| Formula | Symmetry | System | Method | Result |
|---|---|---|---|---|
| VRh2Cu | Ama2 | in the VRh2Pt lattice | HSE06 | mean density of states in a window of roughly ±0.2 eV centred on EF 0.352 states/eV per atom |
| Cu8Al | I4/mmm | - | r2SCAN | mean density of states in a window of roughly ±0.2 eV centred on EF 0.297 states/eV per atom |
| MoMn4 | I4/m | - | PBEsol | mean density of states in a window of roughly ±0.2 eV centred on EF 1.355 states/eV per atom; spin polarization around the Fermi energy 43.16 %; G_VRH 88.31 GPa; E_Hill 238.1 GPa; single-crystal elastic constant C11 375.0 GPa; single-crystal elastic constant C12 180.2 GPa |
| FePt2Cu | P4/mmm | - | HISS | mean density of states in a window of roughly ±0.2 eV centred on EF 0.273 states/eV per atom; spin polarization around the Fermi energy -14.22 %; highest spin magnetic moment among all atomic sites 3.545 μ_B |
| Ag5Al | P4/mmm | P = 1.5 GPa | MS-B86bl | mean density of states in a window of roughly ±0.2 eV centred on EF 0.283 states/eV per atom |
| PdAl2 | Fm-3m | - | HSE06 | mean density of states in a window of roughly ±0.2 eV centred on EF 0.328 states/eV per atom; average Fermi velocity 12.46 10⁵ m/s |
| PdAu2Zn2 | R-3m | at 1.5 GPa | PBEsol | mean density of states in a window of roughly ±0.2 eV centred on EF 0.219 states/eV per atom |
| TaNb3C3 | R3m | - | r2SCAN | mean density of states in a window of roughly ±0.2 eV centred on EF 0.284 states/eV per atom |